| Compound | Symmetry | Case | Functional | Remark | Result |
|---|---|---|---|---|---|
| Ga2GeO5 | Cmcm | - | r2SCAN meta-GGA | - | calculated band gap 3.4 eV |
| Sc8Si4TeSe3 | R-3m | - | HSE06 hybrid DFT | doubtful: it includes the strain energy of another functional's geometry | energy of mixing from Sc2SiTe and Sc2SiSe in the R-3m structure 13.27 meV/atom |
| Ca2MgAu | P4/mmm | - | GGA-PBEsol | doubtful | density of states within about 0.2 eV of the Fermi level 0.712 states/eV per atom |
| (100)-oriented SrCa4S5 surface | C2/m | film thickness 11.6 Å | r2SCAN meta-GGA | - | surface energy 1.3 J/m2 |